First-principles data

* MgPbP2 (space group I-42d), +1.6% uniaxial strain along [001]: GLLB-SC calculated band gap 1.23 eV
* H4MnP3NS6 (space group R3): HISS calculated band gap 3.59 eV
* CaMgTi₄O₁₀ (space group Amm2), uniaxial [001] strain of +1%: DD-r2SCANH calculated band gap 6.13 eV
* Lu₂Br₅ (space group P2₁/m), +3% axial strain along [010] at fixed cross-section: HISS calculated band gap 0.00 eV